Computed values

Compound & Symmetry & Case & Theory & Remark & Result & measured \\
\hline
BaAu2O2 & I4_1/amd & - & PBEsol & - & lowest optical phonon frequency at Γ (imaginary shown as negative) 26.19 cm^-1; direction-averaged optical dielectric constant 6.881; polarization-averaged long-wavelength refractive index 2.623 & - \\
Rb2ZrF4Cl2 & C2/m & - & r2SCAN & doubtful & electron band mass 5.13 m0 & - \\
ilmenite-type ZnSiO3 & R-3 & - & HSE06 & - & enthalpy of formation -2.26 eV/atom & ZnSiO3 (phase not stated): formation enthalpy -1260 kJ/mol (298 K) \\
HfCoP & P-6m2 & - & HSE06 & - & atomic volume 14.1 Å3/atom & - \\
K2VBr3F & Immm & - & MS1 & not the ground state & largest local magnetic moment (spin contribution) 2.673 Bohr magnetons & - \\
Nb2PtAl3 & Cmmm & - & PBEsol & - & atomic volume 15.7 Å3/atom & - \\
Cs2AsOF5 & I4mm & - & PBEsol & - & electron band mass 0.86 m0 & - \\
Ta2W4Nb & R-3m & - & HSE06 & - & DOS within ~0.2 eV of EF 0.556 states/eV per atom; GH 76.99 GPa; E_VRH 210.8 GPa; elastic stiffness constant C11 363.8 GPa; elastic stiffness constant C12 227.8 GPa; elastic stiffness constant C13 218.2 GPa & - \\
stannite Cu2HgSnSe4 & - & - & TPSSh & - & theoretical Eg^dir 0.177 eV & band gap 0.17 eV (stannite, 300 K, direct) \\
Tl2ZrF6 & P-3m1 & +3% biaxial strain in the (0001) plane & r2SCAN & - & atomic volume 17.9 Å3/atom & - \\
Ag10InSn & C2/m & +3% biaxial strain in the (001) plane & PBEsol & - & lowest optical phonon frequency at Γ (imaginary shown as negative) 32.42 cm^-1 & - \\
GeSi5C5Sn & P3m1 & at 20 GPa & GFN1-xTB (tight binding) & without LO-TO splitting & maximum zone-center phonon frequency (no LO-TO splitting) 949 cm^-1 & - \\